{"compound": "NbSi4Ti", "space_group": "F222, no. 22", "system": "(110) face, 6.2 Å thick layer", "method": "PBE", "work function [eV]": 4.31}
{"compound": "PdPtSTe", "space_group": "R3m", "system": "sheet, 3 layers", "method": "LDA", "remark": "doubtful", "work function [eV]": 5.79}
{"compound": "TaNi2", "system": "(110) film, about 11 Å thick, with Al for the outermost Ni", "method": "r2SCAN", "work function [eV]": 4.17}
{"compound": "titanium monosilicide", "space_group": "Cmmm, no. 65", "system": "(010) face, 4.1 Å thick layer", "method": "r2SCAN+rVV10", "work function [eV]": 3.65}
{"compound": "Ta2NbGe4Si2", "space_group": "C222", "system": "(001) surface, 20.0 Å film", "method": "PBE", "work function [eV]": 4.36}
{"compound": "FePtNi", "space_group": "P3m1", "system": "(11-20) surface, 5.3 Å film", "method": "PBE", "work function [eV]": 4.69}
{"compound": "ordered FeS0.5Se0.5", "space_group": "P4mm, no. 99", "system": "nanosheet, 1 monolayer", "method": "LDA", "remark": "doubtful", "work function [eV]": 4.58}
{"compound": "CoCu", "space_group": "P63/mmc", "system": "(10-10) surface, 8.5 Å film", "method": "PBEsol", "work function [eV]": 4.90}
{"compound": "CHfN2Zr2", "space_group": "P-3m1, no. 164", "system": "(10-10) face, 5.6 Å thick layer", "method": "PBEsol", "work function [eV]": 3.58}
{"compound": "ordered NiGe0.5Si0.5", "space_group": "Pmc21, no. 26", "system": "(010) face, 11.3 Å thick layer", "method": "r2SCAN", "work function [eV]": 4.39}
{"compound": "C54 titanium digermanide", "system": "(001) face, 4.4 Å thick layer", "method": "PBEsol", "work function [eV]": 3.88}
{"compound": "AgBiAsCl", "space_group": "R3m", "system": "sheet, 2 layers", "method": "r2SCAN+D3(BJ)", "remark": "doubtful", "work function [eV]": 3.61}